Computed values

MoBiO₄F (space group P2₁/c) by r2SCAN meta-GGA -> stiffness matrix element C11 93.0 GPa, stiffness matrix element C12 53.4 GPa, stiffness matrix element C13 47.1 GPa, stiffness matrix element C22 98.6 GPa, stiffness matrix element C23 32.5 GPa, stiffness matrix element C33 110 GPa
copper zirconium sulfide (Cu₂ZrS₃) (space group C2/m) by r2SCAN meta-GGA -> stiffness matrix element C11 125 GPa, stiffness matrix element C12 44.9 GPa, stiffness matrix element C13 44.3 GPa, stiffness matrix element C22 130 GPa, stiffness matrix element C23 37.9 GPa, stiffness matrix element C33 71.0 GPa
Ca-La-Au compound CaLa₂Au (space group Cmcm) by r2SCAN meta-GGA -> stiffness matrix element C11 42.7 GPa, stiffness matrix element C12 17.1 GPa, stiffness matrix element C13 36.8 GPa, stiffness matrix element C22 42.8 GPa, stiffness matrix element C23 21.4 GPa, stiffness matrix element C33 51.0 GPa
Sr2LaAgTe4 (space group P2/m) by r²SCAN+rVV10 -> stiffness matrix element C11 62.4 GPa, stiffness matrix element C12 26.9 GPa, stiffness matrix element C13 34.3 GPa, stiffness matrix element C22 71.4 GPa, stiffness matrix element C23 30.8 GPa, stiffness matrix element C33 63.4 GPa
W-Pd-Cu compound WPd₃Cu₂ (space group P4/mmm) by r2SCAN meta-GGA -> stiffness matrix element C11 330 GPa, stiffness matrix element C12 115 GPa, stiffness matrix element C13 174 GPa, stiffness matrix element C33 229 GPa, stiffness matrix element C44 117 GPa, stiffness matrix element C66 59.9 GPa
BaPt(CN)₄·4H₂O (space group C2/c) by r²SCAN+rVV10 -> stiffness matrix element C46 -1.3 GPa
Ta-W-Mo compound Ta₅W₆Mo (space group Immm) by r2SCAN meta-GGA -> stiffness matrix element C44 82.1 GPa, stiffness matrix element C55 111 GPa, stiffness matrix element C66 80.1 GPa
Ca2MnPt4Ge3 (space group P-4m2) by r2SCAN meta-GGA (remark: elastically unstable) -> stiffness matrix element C11 143 GPa, stiffness matrix element C12 72.0 GPa, stiffness matrix element C13 118 GPa, stiffness matrix element C33 164 GPa, stiffness matrix element C44 40.1 GPa, stiffness matrix element C66 -7.0 GPa
copper molybdenum oxide (Cu₃Mo₂O₉) (space group P1̄) by r2SCAN meta-GGA -> stiffness matrix element C45 -13.0 GPa, stiffness matrix element C46 3.1 GPa, stiffness matrix element C56 -0.2 GPa
Cu-Au-Zn compound Cu₃AuZn₄ (space group P4/mmm) by r2SCAN meta-GGA -> stiffness matrix element C11 175 GPa, stiffness matrix element C12 96.8 GPa, stiffness matrix element C13 131 GPa, stiffness matrix element C33 141 GPa, stiffness matrix element C44 76.0 GPa, stiffness matrix element C66 49.6 GPa
LaY4Sc (space group C2/m) by r2SCAN meta-GGA -> stiffness matrix element C44 32.7 GPa, stiffness matrix element C55 20.4 GPa, stiffness matrix element C66 33.5 GPa, stiffness matrix element C15 11.0 GPa, stiffness matrix element C25 5.3 GPa, stiffness matrix element C35 -12.0 GPa
magnesium vanadium oxide (MgV₂O₄) (space group P1̄) by r²SCAN+U -> stiffness matrix element C45 -3.1 GPa, stiffness matrix element C46 3.7 GPa, stiffness matrix element C56 2.7 GPa